Relaxed structures from a DFT study of interstitial H near the interface of orthorhombic HfO2(100) on amorphous Al2O3

They can include metastable forms and reference structures, such as a clean host or a free molecule. Learned potentials proposed many of the starting structures, and made any amorphous part.

A periodic cell (Al108HHf100O362, charge -1), relaxed in HSE06:
571
Lattice="11.312 11.2991 0 -11.2096 11.2991 0 0 0 24.4026" pbc="T T T"
O -4.132 15.236 0.048
O 7.14 15.251 0.045
O 1.388 3.421 0.143
O -7.643 8.141 0.107
O 3.628 8.151 0.109
O -3.783 8.665 0.108
O -6.785 10.729 0.086
O 4.495 10.73 0.085
O -5.041 12.88 0.092
O 6.25 12.873 0.098
O -2.67 6.095 0.161
O 7.441 8.712 0.157
O 1.415 14.678 0.154
O -6.536 15.773 0.243
O 4.728 15.762 0.231
O -2.655 17.391 0.161
O -1.224 10.043 0.375
O 10.08 10.107 0.398
O -0.172 6.468 0.523
O -9.438 10.993 0.537
O 1.82 10.954 0.516
O -2.27 13.478 0.486
O 8.995 13.49 0.478
O -0.125 17.64 0.554
Hf 6.412 11.039 0.94
Hf -4.877 11.053 0.935
Hf 4.181 17.658 1.045
Hf -2.431 4.241 1.137
Hf 4.139 6.37 1.055
Hf 1.948 12.945 1.122
Hf -9.305 12.987 1.116
Hf -2.378 15.541 1.125
Hf -0.196 19.553 1.065
Hf -0.202 8.331 1.223
Hf 1.071 5.078 1.408
Hf -8.054 9.683 1.444
Hf 1.142 16.32 1.431
Hf -3.741 7.192 1.495
Hf 3.251 9.695 1.457
Hf -1.379 11.919 1.546
Hf -5.685 14.324 1.464
Hf 5.573 14.316 1.457
Hf -3.687 18.5 1.511
Hf 9.902 11.938 1.554
O -7.445 13.107 1.819
O 3.815 13.095 1.81
O -3.125 10.9 1.961
O 8.146 10.922 1.97
O 1.527 19.814 2.016
O -0.654 4.043 2.068
O 1.546 8.562 2.066
O -0.61 15.274 2.054
O -5.363 6.164 2.223
O 5.909 6.166 2.232
O -1.841 7.903 2.405
O -6.192 10.172 2.445
O -1.753 19.221 2.39
O 0.445 1.175 2.479
O 2.805 5.64 2.515
O 5.094 10.176 2.455
O 0.479 12.433 2.484
O 7.345 14.706 2.544
O 2.872 16.909 2.517
O -3.909 14.707 2.552
O -7.436 7.969 2.71
O 3.862 7.971 2.718
O -5.167 12.502 2.684
O 6.096 12.505 2.691
O 1.638 3.403 2.755
O -2.924 5.648 2.776
O -0.716 10.227 2.838
O 1.689 14.661 2.772
O -2.857 16.953 2.775
O -0.695 21.618 2.883
O 0.401 6.376 3.112
O -4.178 8.514 3.103
O 7.102 8.512 3.121
O -8.61 10.859 3.134
O 2.661 10.885 3.129
O -1.837 13.043 3.222
O 9.428 13.093 3.214
O -6.323 15.233 3.224
O 4.936 15.218 3.222
O 0.464 17.578 3.15
Hf -2.489 9.62 3.679
Hf 8.79 9.632 3.694
Hf -6.881 11.924 3.7
Hf 4.39 11.934 3.71
Hf -0.141 2.893 3.76
Hf -4.687 5.107 3.841
Hf 2.122 7.404 3.771
Hf -0.103 14.176 3.763
Hf -4.622 16.41 3.847
Hf 2.138 18.694 3.75
Hf 3.072 4.073 4.104
Hf -1.409 6.344 4.065
Hf -5.961 8.613 4.069
Hf 5.323 8.617 4.085
Hf -10.453 10.857 4.097
Hf 0.812 10.853 4.096
Hf -3.678 13.13 4.072
Hf 7.589 13.133 4.068
Hf 3.123 15.37 4.11
Hf -1.348 17.641 4.069
O 0.956 8.819 4.646
O -3.56 11.064 4.622
O 7.711 11.069 4.635
O -8.04 13.306 4.615
O 3.233 13.306 4.632
O 0.989 20.112 4.633
O -1.283 4.32 4.661
O -5.83 6.58 4.686
O 5.44 6.579 4.698
O -1.245 15.606 4.657
O 0.156 1.298 5.112
O 2.415 5.82 5.113
O -2.072 8.087 5.068
O -6.578 10.362 5.097
O 4.684 10.364 5.105
O 0.211 12.59 5.118
O 2.466 17.12 5.109
O -2.019 19.385 5.072
O -4.296 14.833 5.174
O 6.969 14.832 5.165
O -7.719 8.097 5.347
O -5.427 12.594 5.343
O 1.313 3.545 5.377
O -3.194 5.813 5.35
O 3.553 8.096 5.357
O -0.919 10.339 5.411
O 10.343 10.333 5.434
O 5.839 12.594 5.354
O 1.366 14.838 5.385
O -3.141 17.111 5.352
O -0.184 6.556 5.81
O -4.673 8.827 5.794
O 6.592 8.831 5.81
O -9.179 11.055 5.835
O 2.083 11.054 5.835
O -2.411 13.324 5.825
O 8.855 13.327 5.825
O -6.891 15.584 5.841
O 4.376 15.586 5.836
O -0.139 17.851 5.819
Hf -2.547 4.072 6.386
Hf 4.213 6.344 6.388
Hf -0.293 8.605 6.379
Hf -4.772 10.859 6.364
Hf 6.488 10.864 6.378
Hf -9.266 13.085 6.381
Hf 1.998 13.086 6.389
Hf -2.496 15.372 6.393
Hf 4.26 17.648 6.38
Hf -0.243 19.898 6.387
Hf 0.962 5.128 6.712
Hf -3.527 7.396 6.694
Hf -8.008 9.659 6.723
Hf 3.254 9.662 6.733
Hf -1.262 11.918 6.716
Hf 9.992 11.914 6.717
Hf -5.735 14.161 6.732
Hf 5.522 14.162 6.734
Hf 1.017 16.426 6.712
Hf -3.471 18.692 6.702
O -5.201 6.233 7.233
O 6.055 6.235 7.245
O -0.723 3.967 7.292
O 1.532 8.546 7.284
O -2.971 10.779 7.293
O 8.282 10.782 7.314
O -7.444 13.002 7.286
O 3.815 13.003 7.299
O -0.672 15.262 7.288
O 1.582 19.852 7.281
O 0.467 1.119 7.712
O 2.734 5.652 7.694
O -1.755 7.93 7.738
O 0.524 12.421 7.726
O -3.963 14.705 7.746
O 7.295 14.703 7.73
O 2.785 16.953 7.679
O -1.708 19.228 7.747
O -6.213 10.172 7.77
O 5.046 10.174 7.783
O -2.787 16.949 7.949
O 1.615 3.379 8.021
O -2.832 5.648 7.955
O -7.361 7.921 7.962
O 3.894 7.924 7.97
O -0.635 10.167 8.004
O -5.082 12.444 8.001
O 6.174 12.445 8.019
O 1.661 14.685 8.04
O -0.596 21.461 8.014
O 0.396 6.268 8.442
O -4.09 8.489 8.437
O 7.162 8.476 8.45
O 0.45 17.558 8.441
O -8.559 10.755 8.491
O 2.699 10.757 8.499
O -1.826 13.053 8.478
O 9.432 13.058 8.478
O -6.313 15.261 8.476
O 4.947 15.267 8.474
Hf -0.183 2.846 9.019
Hf -4.643 5.127 8.975
Hf 2.122 7.364 8.979
Hf -2.426 9.68 9.044
Hf -6.832 11.876 9.018
Hf 4.425 11.88 9.038
Hf -0.139 14.167 9.034
Hf -4.6 16.436 8.987
Hf 2.179 18.656 8.981
Hf 8.832 9.667 9.061
Hf 3.097 3.997 9.347
Hf -1.408 6.364 9.332
Hf -10.423 10.754 9.293
Hf 0.834 10.791 9.298
Hf -1.354 17.651 9.337
Hf 5.377 8.54 9.39
Hf -5.88 8.552 9.373
Hf -3.63 13.137 9.401
Hf 7.635 13.128 9.406
Hf 3.145 15.299 9.362
O -5.866 6.515 9.794
O 5.34 6.498 9.804
O 0.945 8.776 9.907
O -3.57 11.111 9.947
O -8.018 13.257 9.915
O 3.229 13.26 9.928
O 0.991 20.055 9.905
O -1.213 4.34 9.984
O 7.699 11.109 9.972
O -1.231 15.62 9.955
O 2.432 5.725 10.217
O 2.553 17.046 10.198
O 0.199 1.189 10.27
O 0.241 12.521 10.29
O -4.238 14.875 10.329
O 7.08 14.877 10.306
O -1.988 8.099 10.385
O -1.942 19.381 10.398
O -3.214 5.86 10.514
O -6.52 10.313 10.475
O 4.731 10.307 10.489
O -3.189 17.163 10.503
O -7.712 8.047 10.613
O 3.509 8.042 10.626
O -0.983 10.403 10.602
O 10.278 10.374 10.613
O 1.306 3.465 10.686
O -5.489 12.634 10.673
O 5.771 12.639 10.698
O 1.354 14.816 10.748
O -4.516 8.857 10.995
O 6.741 8.853 10.998
O -0.13 17.87 11.139
O -0.192 6.595 11.167
O -9.151 10.891 11.164
O 2.09 10.913 11.182
O -2.384 13.305 11.158
O 8.904 13.307 11.162
O -6.884 15.531 11.205
O 4.446 15.52 11.183
Hf -9.346 12.859 11.487
Hf 1.901 12.906 11.511
Hf -2.666 4.135 11.622
Hf 4.079 6.267 11.595
Hf -0.247 8.723 11.618
Hf -2.629 15.436 11.617
Hf 4.187 17.556 11.562
Hf -0.203 19.984 11.644
Hf -4.763 10.82 11.67
Hf 6.502 10.809 11.687
Hf 0.791 5.033 11.865
Hf -3.406 7.386 11.932
Hf -3.354 18.681 11.95
Hf 0.834 16.389 12.023
Hf -7.869 9.515 12.074
Hf 3.368 9.526 12.08
Hf -1.243 11.924 12.165
Hf 10.012 11.884 12.159
Hf -5.899 14.027 12.175
Hf 5.344 14.022 12.218
O -5.349 6.788 12.325
O 5.872 6.798 12.31
O -0.855 4.089 12.631
O -0.828 15.354 12.628
O 2.35 5.896 12.704
O -2.87 10.637 12.674
O 8.402 10.601 12.694
O -7.817 13.256 12.72
O 3.439 13.282 12.738
O 2.564 17.106 12.704
O 1.59 19.795 12.692
O 1.486 8.507 12.757
O 0.393 1.616 12.901
O 0.438 12.926 12.926
O -4.134 14.662 12.926
O 7.133 14.678 12.934
O -2.943 16.959 13.041
O -2.953 5.679 13.07
O -1.614 8.057 13.09
O -0.213 10.306 13.09
O -1.55 19.329 13.131
O -0.132 21.588 13.084
O -6.051 9.784 13.158
O 5.184 9.78 13.158
O -5.13 12.221 13.17
O 6.159 12.211 13.19
O -7.437 7.714 13.376
O 3.789 7.69 13.381
O -3.886 8.209 13.815
O 7.345 8.195 13.81
O -1.868 1.938 13.893
Al -0.337 2.95 13.916
O 1.36 3.849 13.878
Al -5.641 7.76 13.86
Al 5.589 7.76 13.856
O -8.404 10.401 13.866
O 2.849 10.405 13.871
O -1.822 13.24 13.918
Al 2.186 18.413 13.928
Al 2.095 7.137 14.008
Al -2.617 9.477 14.046
Al -0.287 14.272 13.955
O 1.398 15.14 13.964
O 0.429 17.565 13.966
Al 8.676 9.398 14.072
Al -8.333 14.169 14.149
O -6.814 15.063 14.103
O 4.443 15.077 14.129
Al 1.181 9.879 14.162
Al 2.915 14.184 14.192
Al 1.246 21.167 14.156
Al -3.338 14.008 14.333
Al 7.933 13.999 14.33
O 0.306 6.341 14.424
Al -3.618 5.71 14.704
Al -1.134 7.318 14.696
Al -3.577 17.039 14.683
O -5.368 6.055 14.77
O 5.877 6.059 14.753
Al -4.862 11.616 14.793
Al 6.444 11.599 14.807
Al -0.888 18.542 14.852
Al -7.07 9.888 14.967
Al 4.193 9.924 14.971
Al 4.446 5.134 15.166
O -3.517 10.513 15.232
O 7.766 10.479 15.239
Al 4.465 16.47 15.167
O 1.584 19.65 15.193
O 2.739 5.792 15.325
O 1.572 8.39 15.257
O 2.757 17.15 15.337
O -3.214 4.114 15.388
Al 0.962 4.94 15.366
O -1.278 9.009 15.374
O -3.205 15.431 15.378
Al 0.915 16.418 15.425
O -1.208 20.302 15.395
O -6.005 8.483 15.456
O 5.222 8.489 15.456
O -4.271 13.096 15.463
O 7.032 13.08 15.475
O 2.479 13.271 15.513
O -8.87 13.388 15.527
O -0.5 15.235 15.548
O -0.5 3.846 15.556
O -10.486 10.92 15.611
O 0.758 10.923 15.611
O -2.376 6.558 15.705
O -2.38 17.89 15.684
O -6.233 11.259 15.777
O 5.07 11.263 15.793
H -0.009 17.881 16.151
O -8.057 9.845 16.481
O 3.203 9.932 16.491
Al 1.75 12.136 16.494
Al -9.553 12.183 16.473
Al -1.933 3.977 16.62
Al -0.301 9.915 16.558
Al -1.923 15.305 16.606
Al -0.24 21.213 16.564
O 4.41 4.847 16.919
Al 2.196 8.614 16.911
Al -3.09 10.263 16.923
Al 8.186 10.251 16.932
O 4.473 16.16 16.918
Al 2.221 19.835 16.872
Al -5.171 8.1 16.963
Al 6.081 8.105 16.954
Al -3.922 13.275 17.15
O -2.22 2.319 17.249
O 1.149 5.216 17.19
Al 7.347 13.265 17.166
O -2.171 13.627 17.208
O -3.439 8.591 17.296
O 7.816 8.585 17.312
O 1.28 16.338 17.296
Al 2.902 5.643 17.441
O -4.638 6.422 17.402
O -1.49 10.866 17.417
O 9.781 10.861 17.433
O -4.618 17.723 17.377
Al -6.949 10.915 17.455
Al 4.34 10.942 17.472
Al 2.966 16.894 17.502
Al -2.74 6.85 17.632
Al -2.704 18.134 17.575
O 0.481 1.393 17.715
O 3.076 7.363 17.734
O -3.937 11.592 17.737
O 0.55 12.667 17.716
O 3.117 18.625 17.746
O 0.712 9.141 17.785
O 7.322 11.577 17.754
O -8.433 11.902 17.82
O 0.745 20.375 17.77
O -5.946 9.364 17.893
O 5.317 9.366 17.893
O 2.863 11.93 17.874
O -4.787 14.501 17.887
O 6.456 14.484 17.884
Al -5.305 16.13 17.873
Al 5.963 16.124 17.879
O -2.307 5.056 17.963
O -2.306 16.351 17.963
Al -1.123 12.522 18.12
Al -1.178 1.207 18.161
O -0.982 7.138 18.231
O -0.994 18.373 18.382
Al 0.205 5.838 18.563
Al 0.272 17.096 18.565
O -6.184 11.559 18.982
O 5.085 11.491 19.05
Al -9.565 12.384 19.136
Al 1.693 12.383 19.16
O 3.082 5.338 19.264
Al 0.038 8.319 19.283
O 3.187 16.628 19.32
Al 0.089 19.578 19.297
Al -4.344 11.398 19.449
O 1.202 6.983 19.461
Al 6.943 11.378 19.474
O 1.264 18.25 19.465
Al -6.292 9.2 19.583
Al 4.977 9.238 19.588
O -5.424 16.214 19.64
O 5.894 16.218 19.645
O -1.119 2.091 19.736
O 1.661 2.84 19.708
O -3.314 6.785 19.704
Al 3.035 7.24 19.721
O -1.093 13.385 19.71
O 1.703 14.131 19.738
O -3.369 18.078 19.667
Al 3.095 18.514 19.74
O -0.46 4.722 19.751
O -6.294 7.461 19.845
O 4.937 7.485 19.848
O -8.066 9.167 19.814
O 3.194 9.192 19.806
O -0.426 16.004 19.77
Al -2.265 5.127 19.935
O -10.73 11.149 19.947
Al -2.207 16.458 19.921
O 0.525 11.15 19.966
O -1.474 8.877 20.122
O -2.524 11.452 20.069
O 8.77 11.462 20.059
O -1.434 20.211 20.106
Al 3.031 3.88 20.21
Al 3.075 15.166 20.244
O -3.176 3.683 20.297
Al -4.987 6.439 20.32
Al 6.199 6.424 20.331
O -4.874 9.969 20.337
O -4.453 12.943 20.315
O 6.81 12.915 20.343
O -6.795 14.123 20.303
O 4.471 14.12 20.313
O -3.125 15.026 20.337
Al 0.071 3.186 20.374
O 6.446 9.932 20.373
Al -6.783 12.372 20.413
Al 4.474 12.371 20.439
Al 0.101 14.465 20.379
O -8.464 11.853 20.481
O 2.791 11.86 20.524
Al -4.979 14.677 20.452
Al 6.293 14.666 20.454
Al -1.066 10.565 20.647
Al -2.671 13.268 20.612
Al 8.604 13.262 20.619
Al -9.219 10.206 20.72
Al 2.043 10.21 20.737
Al 10.222 10.571 20.654
Al -2.459 19.009 20.905
O 0.82 8.91 20.96
O 0.848 20.204 20.951
Al -2.396 7.674 21.124
O -1.899 17.443 21.519
O -1.981 5.975 21.55
O 3.033 7.157 21.786
O 3.071 18.452 21.789
O 2.505 4.293 21.905
O -6.216 11.613 21.942
O 2.523 15.585 21.927
O -3.554 8.688 22.026
O 5.032 11.602 21.96
O 0.209 2.758 22.084
O -4.877 6.233 22.057
O 7.829 8.624 22.086
Al -4.959 10.256 22.085
Al 6.297 10.29 22.111
O 0.235 14.028 22.09
O -4.84 17.528 22.059
O -5.035 14.806 22.269
O 6.251 14.799 22.269
O 0.467 6.337 22.433
Al 0.272 8.092 22.398
O -8.479 10.088 22.383
O 2.786 10.053 22.403
O -1.002 10.537 22.398
O 10.3 10.484 22.404
O -2.533 13.344 22.382
O 8.759 13.358 22.384
O 0.498 17.679 22.449
Al 0.289 19.438 22.427
O -5.995 8.865 22.534
O 5.318 8.857 22.534
Al 2.127 5.894 22.629
Al 2.151 17.2 22.636
Al -7.699 8.532 22.786
Al 3.611 8.518 22.785
Al 1.781 2.984 22.882
O -1.439 7.966 22.882
Al 1.807 14.263 22.89
Al 6.6 7.743 23.107
Al -4.71 7.753 23.092
Al 3.671 11.44 23.103
Al -7.568 11.456 23.088
Al -1.243 5.995 23.28
Al -1.205 17.327 23.299
O -1.281 19.282 23.318
Al -1.112 2.482 23.397
Al 8.838 9.543 23.439
Al -2.456 9.553 23.389
O -3.868 10.836 23.383
O 7.429 10.836 23.368
O -8.481 12.916 23.381
O 2.764 12.901 23.387
Al -3.974 13.777 23.366
Al -1.091 13.765 23.396
Al 7.321 13.781 23.383
Al -5.194 16.26 23.397
Al 6.074 16.259 23.386
O -1.265 15.523 23.717
O -1.258 4.226 23.766
O 0.809 8.912 23.825
Al 0.249 10.65 23.795
O 0.977 20.258 23.797
Al 0.349 21.975 23.816
O -0.135 1.134 24.207
O -0.11 12.402 24.216
O -5.368 6.653 24.311
O 5.902 6.659 24.317
O 2.429 5.834 24.353
O 2.469 17.109 24.359
